Computed values

Calculations on MgIn₄ON₄ (space group #36) with r²SCAN+rVV10 with the gap of HSE06, with independent particles yield an Im(ñ) of the film at 193 nm of 1.18 and a film RI at 193 nm of 2.19.
With r²SCAN with the gap of HSE06, with independent particles, we obtain for Ba₂La₂TiNb₂O₁₂ (space group #148) an Im(ñ) of the film at 193 nm of 0.88 and a film RI at 193 nm of 2.76.
Calculations on LiCuFeSnS₄ (space group #6) with r²SCAN, with independent particles yield an Im(ñ) of the film at 193 nm of 1.69 and a film RI at 193 nm of 2.33.
With r²SCAN+D4 with the gap of HSE06, with independent particles, we obtain for Y₂HPO₂ (space group #63) an Im(ñ) of the film at 193 nm of 1.08 and a film RI at 193 nm of 2.35.
Calculations on WNiB₂ (space group #51) with r²SCAN, with independent particles yield an Im(ñ) of the film at 193 nm of 2.09, a film RI at 193 nm of 2.20 and an absorber thickness for OD = 3 at λ = 193 nm of 50 nm.
Calculations on In₃Ga₃TeSe₅Cl₆ (space group #1) with r²SCAN with the gap of HSE06, with independent particles yield an Im(ñ) of the film at 193 nm of 1.19 and a film RI at 193 nm of 2.25.
Calculations on Nd₂Cd₆Se₉ (space group #162) with r²SCAN with the gap of HSE06, with independent particles yield an Im(ñ) of the film at 193 nm of 1.59 and a film RI at 193 nm of 2.21.
Calculations on NaBa4Ge2ON5 (space group P-1) with r²SCAN with the gap of HSE06, with independent particles yield an Im(ñ) of the film at 193 nm of 1.09 and a film RI at 193 nm of 2.18.
With r²SCAN+rVV10, with independent particles, we obtain for Os₂TaAl (space group #225) an Im(ñ) of the film at 193 nm of 2.77, a film RI at 193 nm of 1.85 and an absorber thickness for OD = 3 at λ = 193 nm of 38 nm.
With r²SCAN+rVV10 with the gap of HSE06, with independent particles, we obtain for Hg₂In₄O₂SeS₄Cl₂ (space group #6) an Im(ñ) of the film at 193 nm of 1.27 and a film RI at 193 nm of 2.26.
Calculations on TaIr₂B₂ (space group #9) with r²SCAN, with independent particles yield an Im(ñ) of the film at 193 nm of 2.21, a film RI at 193 nm of 2.17 and an absorber thickness for OD = 3 at λ = 193 nm of 47 nm.
With r²SCAN, with independent particles, we obtain for HfAuSn (space group F-43m) an Im(ñ) of the film at 193 nm of 2.10, a film RI at 193 nm of 1.12 and an absorber thickness for OD = 3 at λ = 193 nm of 53 nm.